First-principles data

formula; case; theory; remark; E_seg, 9th → 3rd layer, under a dimer row (negative if favorable) [eV]
adsorbate-free Ge(001)-(2×1) strained biaxially by −3.0% in the surface plane; neutral In atom on Ge's site, 1.20 nm² cell; r2SCAN+rVV10; "this method missed its lab check; includes a rearrangement of the surface"; -0.46
H-covered 3C-SiC(001)-2×1; neutral B atom on Si's site, 1.52 nm² cell; RPBE//r2SCAN+rVV10; "r2SCAN+rVV10 missed its lab check; a carrier lies partly on the slab's underside; includes a rearrangement of the surface; may include the trapping of the dopant's carrier"; 0.06